compound, symmetry, case, functional, remark, result
decomposition of surface-bound CH3CH2I to surface-bound CH2CH2I and H on Ru(0001) with 2.9 coadsorbed PF3 per nm², -, in-plane cell area 1.02 nm², optB88-vdW//rev-vdW-DF2, the same calculation in rev-vdW-DF2 missed its lab check on clean surfaces' barriers; any barrier to entering the layer is left out, E_TS relative to the gas-phase reactant -0.55 eV
α-Al2O3, R-3c, "Ge on Al's site next to Si on Al's site, charge +1, spin 1/2, about C1 symmetry, nucleus: O with 3 Al at 1.85 to 1.97 Å and 1 Ge at 1.94 Å, 1.94 Å from the atom with the most spin", HSE06, this charge is never the stable one, ¹⁷O HFC principal value A_ii (lowest in magnitude) -115 MHz; ¹⁷O A-tensor eigenvalue of intermediate magnitude -115 MHz; principal component of A(¹⁷O) with the largest absolute value -174 MHz; core-polarisation term of the isotropic ¹⁷O HFCC 14.2 MHz
MoBr4(ads) on Si-terminated t-MoSi2(112) (I precoverage = 5.6 nm⁻²), -, in-plane cell area 1.24 nm², RPBE//rev-vdW-DF2, "the same calculation in rev-vdW-DF2 missed its lab check on clean surfaces; the surface itself rearranges; the layer rearranges into a higher form than its reference, and a lower one may exist; it may split as it lands; the search may have missed a lower arrangement of the layer", "change in adsorbate binding energy from the clean surface (positive = weakened, negative = strengthened) 4.18 eV"
amorphous ternary oxide containing indium and gallium in a mole ratio of 1 to 5, -, "Ga atom (bonded to 5 O; 3.93 Å from the defect) at an O vacancy holding one H (charge -1; as H on metal; the missing O was bonded to 4 Ga; nearest metals Ga at 1.4 Å, Ga at 1.8 Å, Ga at 2.3 Å, Ga at 2.5 Å and Ga at 3.3 Å)", r²SCAN, "such values missed their lab check; a learned potential made the glass; it may ionize in a larger cell; metals trap two of the electrons, and in HSE06 such forms are almost never as stable as charge +1", C_Q(⁷¹Ga) 26.2 MHz; EFG asymmetry parameter η 0.43
α-cristobalite SiO2(101) with 4.9 single silanols per nm², -, "band of the torsion of OH bonded to Si (mixed with the C-O stretch of O bonded to Al and C; Al-O stretch of O bonded to Al and C; the higher in wavenumber of 2 such; one mode per cell) at the reacting site after the step O-SiMe3* + AlMe2(OiPr) → O-AlMe(OiPr)* + SiMe4 (earlier: SiMe3(NMe2) binds at O-H and loses NMe2 as HNMe2), 1.6 nm² cell", GGA-PBEsol, such values missed their lab check in r2SCAN+rVV10; the product may have lower forms, harmonic frequency ω 1063 1/cm
AlH(CH3)2(a) → Al(CH3)2(a) + H(a) on Al-terminated RuAl(100) predosed to a coverage of 22.3 Ru atoms/nm², -, in-plane cell area 1.07 nm², harmonic transition-state theory on RPBE//rev-vdW-DF2, the layer has a lower arrangement that the search missed; the program warned about an electronic state; the layer is metastable, log₁₀ of the surface reaction probability per collision from the gas phase at 300 °C 0.0
BH3* dissociation into BH2* + H* on the Ir(111) surface at an acac coverage of 1.9 nm⁻², -, "1.61 nm² cell, acac: acetylacetonate", optB88-vdW//rev-vdW-DF2, not checked against measurements, ΔE_r (each adsorbed species calculated separately) 0.01 eV
α-GaN, -, "As_N–Fe_Ga, charge 0, spin 5/2, about C3v symmetry, nucleus: Ga with 4 N at 1.93 to 1.97 Å, 2.89 Å from the atom with the most spin, mean of 3 alike", DD-PBE0 on HSE06 geometries, -, C_Q(⁶⁹Ga) -7.85 MHz; spin density integrated over the atom's Voronoi cell 0.007 electrons